First-principles data

Formula, Space group, System, Method, Remark, Result
polar Pca2₁ phase of Hf0.5Zr0.5O2 with 12.5 cat.% Sm and compensating vacancies on 3.12% of O sites, -, "stress-free, one quasi-random Hf14Zr14Sm4O62 cell, single domain, axis 1 the long one and 3 along the polarization as counted from fluorite", hybrid DFT (HSE06), not checked against measurements; the polar phase is strongly distorted, stiffness matrix element C11 298 GPa; stiffness matrix element C22 405 GPa; stiffness matrix element C33 383 GPa; stiffness matrix element C23 130 GPa; stiffness matrix element C13 79 GPa; stiffness matrix element C12 114 GPa
F-terminated α-quartz SiO2(0001) (9.7 F/nm²), -, "etch step (*O)2SiF2 + CF4(g) → (*O)SiF3 + *OCF3 (CF4 breaking the Si-O back bond), 1.44 nm² cell", transition-state theory on RPBE//r2SCAN+rVV10, r2SCAN+rVV10 missed its lab check on barriers, log₁₀ of the barrier-crossing rate (s⁻¹ per free site) from the gas phase at 25 °C and 1 Torr -78.1; log₁₀ of the barrier-crossing rate (s⁻¹ per free site) from the gas phase at 250 °C and 1 Torr -44.1; log₁₀ of the barrier-crossing rate (s⁻¹ per free site) from the gas phase at 600 °C and 1 Torr -25.8
(111)-oriented bixbyite-phase Y2O3 with HF adsorbed on its previously bare surface at an areal density of 4.6 nm⁻², -, 1.94 nm² cell, r2SCAN+rVV10, "a rebuilt layer, which a real surface needn't reach", "mean QTAIM (Bader) atomic charge of added F bonded to 3 Y -0.85 e; d(F-Y), mean for added F bonded to 3 Y 2.404 Å"
clean C54 TiSi2(001) surface, -, "C atom (in C2H6Ga; bonded to 3 H and Ga, and to Ti of the surface; one of 2 alike) of reacted GaMe3 (split into C2H6Ga (on Si and Ti) and CH3 (on Si and Ti)), coverage 0.64 per nm²", RPBE ΔSCF on r2SCAN+rVV10 geometries, "its lab check passed, but had no case like this; the thin slab distorts; the surface is metastable, as it has a lower form; other products may be lower", carbon 1s electron binding energy below the Fermi level after calibration against a single experimental peak 284.45 eV
β-silicon nitride, -, "P-for-N substitution, charge +1, spin 1/2, on the N site with 3 Si at a mean 1.73 Å, about C3h symmetry, nucleus: Si with 4 N at 1.72 to 1.73 Å, 4.38 Å from the atom with the most spin, mean of 6 alike", hybrid DFT (HSE06), this charge is never the stable one, atomic spin population (Voronoi partitioning) 0.001 electrons
product complex for the gas-phase ligand-exchange reaction ZnCl2 + Al(C2H5)3 → Zn(C2H5)Cl + Al(C2H5)2Cl, -, singlet, ωB97X-D3(BJ), -, entropy relative to the separated reactants at 298 K and 1 bar -156.3 J/(mol K); length of the additional Cl-Al bond between the two reactants 2.30 Å; MBO of the extra Cl–Al bond between the two reactants 0.60; overall charge on the first reactant's atoms by Hirshfeld (stockholder) partitioning 0.15 e
CH4* dissociation to CH3* + H* on Ni-terminated δ-Ni2Si(100) (cell axes ordered b < a < c), -, -, rev-vdW-DF2, this method missed its lab check, "ETS − EIS, with the adsorbed reactant as initial state 0.83 eV; energy of the activated complex relative to the reactant in the gas phase 0.58 eV"
(110) superlattice composed of the perovskites SrTiO3 and CaZrO3, -, "1 and 1 cation planes in turn, stress-free, space group Ccc2, pseudocubic axes a ≤ b, single domain at 0 K and fixed strain", DFT (LDA), "the same calculation in r2SCAN+rVV10 missed its lab check; the cell is polar, so this may be a frozen ferroelectric's response; omits the quantum motion that keeps real SrTiO3 non-polar", out-of-plane εr between E = ±1 MV/cm 50.0; change in cross-plane polarization from 0 to 1 MV/cm 4.34 μC cm⁻²; stored energy density U at 1 MV/cm along the stacking direction 2.16 J/cm³
a free-standing (101) film of 6 cation layers cut from tetragonal (P42/nmc) Hf0.5Zr0.5O2, -, "indexed on a 3.6 × 3.6 × 5.2 Å cell, Hf and Zr in alternate planes, bare, doped with 1 Ti for Hf per 45 Å² cell, dopants in the second cation layer", LDA on r2SCAN+rVV10 geometries, the same calculation in r2SCAN+rVV10 missed its lab check, Ti seg. energy vs. mid-film position (favorable when negative) -0.100 eV per Ti
fragmentation of gaseous Zr(CF3)Cl3 into ZrCl3 and CF3⁻ upon electron capture, -, -, r2SCAN-D4//ωB97X-D3(BJ), not checked against measurements, 0 K thermochemical threshold energy 1.15 eV
surface reaction between RhCl(CO)2* and BH2* giving Rh(CO)2* and BH2Cl* on rhodium (211), -, -, RPBE//rev-vdW-DF2, this method puts whole depositions too far uphill, "reaction energy E_rxn, non-interacting separate adsorbates 0.08 eV"
pristine InAs(001) c(4×4)β, -, "reaction 2 As (top layer) → As2(g) + a dimer vacancy (desorption of a group V dimer) at the two atoms of one dimer (bare As and bare As), the dimer is the middle one of its block, 1.48 nm² cell", rev-vdW-DF2//r2SCAN+rVV10, not checked against measurements; for the first to leave a perfect terrace; no saddle was found, E_act 3.54 eV
amorphous Ga-Zn-O with Ga:Zn = 1:5, -, "Zn atom (neighbours O at 1.89, 1.95 and 2.01 Å; H at 1.64 Å; nearest metal Zn at 3.06 Å; 1.64 Å from the defect) at interstitial H (charge -1; as H on metal; nearest metals Zn at 1.6 Å, Zn at 1.8 Å, Zn at 1.9 Å, Zn at 3.3 Å and Zn at 3.4 Å)", LAK ΔSCF on r2SCAN geometries, "not checked against measurements; a learned potential made the glass; usually not the lowest form at this charge; without the cell's charged background, about 0.2 eV higher per unit of positive charge", ΔEB(Zn 2p) with respect to the pristine-film Zn average -0.12 eV
amorphous Ga-Zn-O with Ga:Zn = 1:2, -, "Zn atom (neighbours O at 1.93, 1.95, 1.98 and 2.16 Å; H at 1.85 Å; nearest metal Zn at 2.77 Å; 1.85 Å from the defect) at interstitial H (charge 0; as H on metal; nearest metals Zn at 1.9 Å, Zn at 1.9 Å, Zn at 2.8 Å, Ga at 2.9 Å and Ga at 3.4 Å)", DFT (r2SCAN), a learned potential made the glass; the structure isn't a minimum in HSE06; this form is never the stable one in HSE06, s contribution to the local spin moment in the PAW sphere -0.010 electrons; p-orbital spin population in the atom's PAW sphere 0.004 electrons; d component of the site-projected spin magnetisation (PAW sphere) 0.056 electrons
gas-phase reaction GaMe2(acac) → GaMe(acac) + Me, -, acac: acetylacetonato, ωB97M-V//PBE0-D3(BJ), not checked against measurements, bond dissociation energy at 298 K (as an enthalpy) 331.8 kJ/mol; reaction Gibbs free energy at 298 K and 1 bar 283 kJ/mol; reaction Gibbs free energy at 500 K and 1 bar 249 kJ/mol; reaction Gibbs free energy at 700 K and 1 bar 215 kJ/mol
gaseous HfF2(NMe2)2, -, name: bis(dimethylamido)difluorohafnium, PBE0-D3(BJ)//ωB97X-D3(BJ), not checked against measurements, VIE 8.21 eV; IP_ad 7.51 eV
"molecular O2 trapped interstitially in an amorphous In/Ga/Zn oxide, In:Ga:Zn = 2:1:2", -, "at a site beside a void where it rests at charge 0 as a triplet O2 molecule, with O bonded to Zn at 2.35 Å, and O bonded to In at 2.56 Å", hybrid DFT (HSE06), "a learned potential made the glass; not checked against measurements, and a related check on crystals missed; one site in one model", effective electron correlation energy (U) 0.17 eV
rutile TiO2 with 2 Ti replaced by Ga and 1 by Mo in a supercell of 8 formula units, -, "lowest arrangement found, stress-free, space group Imm2, the ideal rutile cell's axes a ≤ b", DFT (LDA), not checked against measurements, "lattice parameter a 4.561 Å; unit-cell dimension b 4.561 Å; unit-cell edge length c 2.932 Å; volume per f.u. 30.49 Å3; maximum absolute deviation of the lattice angles α, β, γ from 90° 1.3 °"
"(OH + H)/Si(100)-(2×1) (one pair per dimer, all OH on one side of the row)", -, "S atom (in CH4O2S, which has no bond to the surface; bonded to 2 O and C) of reacted MeSO3H (split into CH4O2S (with no bond to the surface) and O (on Si)), coverage 0.85 per nm²", r2SCAN+rVV10, other products may be lower, shortest S–O bond 1.47 Å; longest S-O bond distance 1.64 Å; bond distance R(S–C) 1.79 Å; height z (z = 0 at the top heavy atom of the adsorbate-free surface) 1.4 Å
layered hexagonal (held flat) GaN with Ca on 25% of the cation sites and Zr on 25% of the cation sites, -, "stress-free, one quasi-random Ga24Ca12Zr12N48 cell", HSE06 on r2SCAN+rVV10 geometries, this method missed its lab check, calculated bandgap energy (counting any defect levels) 2.15 eV
S substituting for Si at the coincidence interface of Pnma NiSi(010) with Ta-terminated WC-type TaN(0001), -, "substituting for Si 0.7 Å from the interface plane, one solute atom per 1.42 nm², matched at 5:19 surface cells, rotated by 7.4°, TaN strained by 3.5% and -3%", DFT (r2SCAN), "not checked against measurements; an idealized interface, with no sites tried inside the TaN; the solute relaxes over 1 Å off that site", E_seg relative to a substitutional site in bulk NiSi (negative if bound) -0.53 eV
O vacancy with added F near the amorphous SiO2/amorphous InGaZnO4 interface, -, 3.1 Å into the amorphous InGaZnO4 from interface 2, HISS, one site in one model; a lower structure may be missing; not checked against measurements, "reaction energy for defect passivation using F2 molecules as source or sink of atoms, Fermi level at the middle of the amorphous InGaZnO4 band gap (exothermic negative) -3.82 eV; reaction energy of passivation by HF with release of 1/2 H2, Fermi level at midgap of amorphous InGaZnO4 (negative = exothermic) -0.78 eV"
a-In–Ga–Zn–O with cation ratio In:Ga:Zn = 2:1:1, -, "In atom (bonded to 5 O at 2.11 to 2.19 Å), defect-free, quenched sample 3", HSE06 on r2SCAN geometries, "such values missed their lab check, which had only other elements; a learned potential made the glass", C_Q (e²qQ/h) of ¹¹⁵In 273 MHz
diamond-structure Ge (Fd-3m) in which Ga replaces 1.56% of the atoms (N_Ga = 6.8×10²⁰ cm⁻³), -, "periodic array of neutral dopants, at the undoped r2SCAN lattice, site symmetry -43m", DFT (r2SCAN), not checked against measurements, average first-shell distance around gallium 2.430 Å; Ga displacement from the substitutional site 0.00 Å; mean undoped-host bond length at the substitution site 2.458 Å
ligand transfer from Al(CH3CH(CH2)CH3)3F* to RuF4* giving Al(CH3CH(CH2)CH3)2F* and Ru(CH3CH(CH2)CH3)F4* on Al-terminated RuAl(100), -, -, rev-vdW-DF2, "this method missed its lab check; the barrier may be too low, as DFT didn't follow the whole path", "ETS − EIS, with the reactants adsorbed separately as the initial state 1.09 eV"
amorphous In-Ga-O with In:Ga = 3:1, -, "Ga atom (bonded to 4 O; 3.01 Å from the defect) at interstitial H (charge -1; as H on metal; nearest metals Ga at 1.5 Å, Ga at 3.0 Å, In at 3.0 Å, Ga at 3.1 Å and Ga at 3.2 Å)", DFT (r2SCAN), such values missed their lab check; a learned potential made the glass; usually not the lowest form at this charge, C_Q(⁷¹Ga) 22.8 MHz; ηQ 0.54
GaAs (F-43m) with Si on 3.12% of the Ga sites (6.9×10²⁰ cm⁻³), -, "periodic array of neutral dopants, at the undoped r2SCAN lattice, no spin-orbit coupling", HSE06 on r2SCAN geometries, not checked against measurements, "shift with doping of the lowest-lying state of the split conduction band minimum (CBM) -0.136 eV; spectral weight of the lowest CBM-derived level 87 %; ΔEC on doping, 2nd-lowest sublevel of the split edge 0.235 eV; CB-edge spectral weight in the 2nd-lowest split level 11 %"
amorphous Al2O3 with 7.2 OH per nm², -, "reaction O-H* + Si3H8 → O-SiH2(SiH3)* + SiH4, 1.11 nm² cell, gas at 10 Pa", transition-state theory on ωB97M-V//r2SCAN+rVV10, r2SCAN+rVV10 missed its lab check on sticking probabilities; a higher saddle may lie on the way; includes a surface proton's move; one patch of a glass that a learned potential made; other bonds change too; the slab has a lower form; with estimated vibrations, decadic logarithm of the rate coefficient in s⁻¹ for reaction out of the adsorbed state at 250 °C 1.1
polar Pca2₁ phase of ZrO2 with 3.12 cat.% Co and compensating vacancies on 1.56% of O sites, -, "stress-free, one quasi-random Zr31CoO63 cell, uniform polarization reversal with the polar and spacer layers swapping roles", r2SCAN+rVV10, -, mean anion displacement relative to the cations 0.548 Å; average effective charge carried by an anion during switching -1.97 e
AlCu, C2/m, "random distribution of aluminum vacancies, 6.0 per 100 lattice sites, or 12% of the Al sites", DFT (PBEsol), -, volumetric mass density 5.47 g/cm^3; ΔV/V0 vs. the defect-free crystal with equal site count (uncertainty ≥ 0.5 percentage points) -2.7 %
wurtzite AlN, P63mc, "Hg on Al's site, net spin 2 μB at charge +1 and 1 μB at charge 0", DD-r2SCAN, such values missed their lab check, "E_rel (q = +1, from the q = 0 geometry) 0.56 eV; Huang–Rhys factor S for relaxation in charge state +1 from the geometry of charge state 0 18; effective phonon energy ħΩ in charge state +1, along the +1/0 configuration coordinate 22 meV; E_rel (q = 0, from the q = +1 geometry) 0.65 eV; Huang–Rhys factor S for relaxation in charge state 0 from the geometry of charge state +1 19; effective phonon energy ħΩ in charge state 0, along the +1/0 configuration coordinate 26 meV"
O vacancy in low-density a-InGaZnO4 (density 4.75 g/cm³), -, mean over sites, HSE06 (relaxed in HSE06), a learned potential made the glass; not checked against measurements; the RPA puts such levels lower in energy, "(2+/0) transition level below the conduction band 0.48 eV; (+2/0) charge transition level below the conduction band minimum, after any downhill hop in each charge state 0.34 eV; EC − ε(+2/0), both charge states at one site 0.55 eV"